According to r2SCAN meta-GGA, the (011) surface of orthorhombic MnFe4 in No. 69 has a surface energy of 2.22 J/m².
According to r2SCAN+rVV10, the (11-20) surface of cinnabar-type HgSe in P3221 has a surface energy of 0.37 J/m².
At the r2SCAN+rVV10 level, orthorhombic Ti4CN2 in No. 63 shows an energy of formation of -1.48 eV per atom.
According to HSE06 with spin-orbit coupling, half-Heusler LiMgSb in No. 216 has an excess of the least direct gap over the band gap by HSE06 with spin-orbit coupling of 0.86 eV and a narrowing of HSE06's band gap by spin-orbit coupling of 0.23 eV.
At the r2SCAN meta-GGA level, cubic CaY2O4 in No. 227 shows a net moment of 0.00 μB per atom.
According to r2SCAN meta-GGA, the (001) surface of WMo2 in Fmmm has an adsorption energy of O by r2SCAN of -1.88 eV, an adsorption energy of C by r2SCAN of 1.33 eV and an adsorption energy of C less that of O by r2SCAN of 3.21 eV.
At the r2SCANh level, monoclinic Cu16Cd8GeSi7Se24S8 in No. 8 shows a theoretical band gap with spin-orbit coupling of 1.47 eV, a density of 5.21 g/cm³ and an energy above competing phases of 6 meV/atom.
At the r2SCAN+U level, Ca3Co2V3O12 in C2/c shows a volume of 12.0 Å³ per atom.